Computed values

Be2Sn2As3P (#5), V_As defect, 2a site at (0, 0.8, 0) by r²SCAN with HSE06 band edges -> unpaired electrons (charge +1) 0.00, unpaired electrons (charge 0) 1, unpaired electrons (charge -1) 0.00
4H-SiC (P63mc), interstitial C next to interstitial F by hybrid DFT (HSE06) (remark: the host may rearrange around C_i–F_i(0)) -> transition level above valence band (0/-1) 2.52 eV, transition level below conduction band (0/-1) 0.62 eV